First-principles data

Within LAK, Co₂Si₆Ti (space group P3̄m1, no. 164) is found to have an average DOS within approximately ±0.2 eV of the Fermi level of 0.333 states/eV per atom. La4Ni3O8 (space group I4/mmm) (at 6 GPa) was studied in r2SCAN meta-GGA, where its relative volume change equals -3.637 %. ordered Zn₀.₄Cd₀.₆Se₀.₁S₀.₁Te₀.₈ (space group P1, no. 1) (-1% biaxial strain in the (001) plane) was studied in MACE-MPA-0 (machine-learned potential), where its strain energy equals 1.091 meV per atom and its mean in-plane normal stress in the tension-positive convention equals -0.548 GPa. Ba₅Ga₅Sn (space group P6̄m2, no. 187) was studied in DFT-LDA, where its cell volume per atom equals 28.5 Å^3/atom. Au₃Ca₂P (space group R3̄m, no. 166) was studied in MS0, where its cell volume per atom equals 20.1 Å^3/atom. As₂LaNi (space group P4/nmm, no. 129) (-1% biaxial strain in the (001) plane) was studied in HSE06 hybrid DFT, where its average DOS within approximately ±0.2 eV of the Fermi level equals 0.430 states/eV per atom, its strain energy equals 2.360 meV per atom and its mean in-plane normal stress in the tension-positive convention equals -1.537 GPa. Within HSE06 hybrid DFT, lapieite (CuNiS₃Sb) is found to have a calculated Eg of 1.42 eV. ordered MgSn₀.₅Si₀.₅N₂ (space group I4̄2m, no. 121) (+1% uniaxial strain along [001]) was studied in DSH, where its calculated lowest direct bandgap equals 3.749 eV and its median photon energy of the optical transitions equals 9.357 eV. In₃Te₄ (space group R3̄m, no. 166) (+3% uniaxial strain along [0001], other dimensions held) was studied in r2SCAN meta-GGA, where its average DOS within approximately ±0.2 eV of the Fermi level equals 0.190 states/eV per atom. Within HSE06 hybrid DFT, Co₃MnW (space group Cc, no. 9) (remark: doubtful: it includes the strain energy of another functional's geometry) is found to have a formation enthalpy of 0.38 eV/atom. Within HSE06 hybrid DFT, Au₂PRbSe₄ (space group I222, no. 23) (+2.25% biaxial strain in the (001) plane, other dimensions held) (remark: doubtful: two programs disagree under PBEsol) is found to have a distance from Se to its farthest first-shell neighbor of 2.448 Å. AlGaN2 (space group P3m1) (-2.4% uniaxial strain along [0001]) was studied in SCAN, where its calculated Eg equals 3.43 eV. GaGeIn₂Zn₂ (space group P1̄, no. 2) (P-1 order with 33% unlike pairs) was studied in DFT-LDA, where its average DOS within approximately ±0.4 eV of the Fermi level equals 0.357 states/eV per atom. Within r2SCAN meta-GGA, NaO₆Ra₂Re (space group Fm3̄m, no. 225) is found to have a calculated Eg of 2.26 eV. AlC₃Ti₅V (space group R3m, no. 160) (-1% uniaxial strain along [0001]) was studied in GGA-PBEsol, where its net magnetic moment μ equals 0.00 μB/atom. MnMo₇ (space group P4/mmm, no. 123) (+1.6% biaxial strain in the (100) plane) was studied in WC, where its average DOS within approximately ±0.2 eV of the Fermi level equals 0.858 states/eV per atom, its degree of spin polarisation around EF equals 33.68 % and its largest single-site spin moment (m_max) equals 1.817 μ_B. Pt₃Se₇TeTi (space group Cm, no. 8) (+1.6% biaxial strain in the (001) plane) was studied in BEEF-vdW (remark: doubtful: it relaxed to a cell whose proportions differ from the given one's by over 8%), where its strain energy equals 1.766 meV per atom and its mean in-plane normal stress in the tension-positive convention equals 0.756 GPa. Within vdW-DF-cx, Au₃Mn₂ (space group I4/mmm, no. 139) is found to have a net magnetic moment μ of 1.60 μB/atom. Within HSE06 hybrid DFT, MgAu2In (space group Fm-3m) is found to have a calculated Eg of 0.00 eV. Within DFT-LDA, ordered CuS₀.₂₅Te₀.₇₅ (space group P4mm, no. 99) (on the lattice of Fe4STe3) is found to have an average DOS within approximately ±0.2 eV of the Fermi level of 0.553 states/eV per atom. C12H6N2O2S (space group P21/c) (at 4 GPa) was studied in r2SCAN+D4, where its directional harmonic mean hole mass ⟨1/mh*⟩⁻¹ equals 1.836 mₑ. Within GGA-PBEsol, Al₃In₄P₆Sb (space group R3m, no. 160) is found to have a transverse acoustic velocity vT in polycrystalline form of 2.898 km s⁻¹ and a Debye temperature from elastic constants of 331.6 K. Within r2SCAN+rVV10, C2Cl2FNS (space group P212121) is found to have a calculated Eg of 3.94 eV. Within r2SCAN meta-GGA, Nb2V2C3 (space group C2/m) is found to have a cell volume per atom of 11.4 Å^3/atom.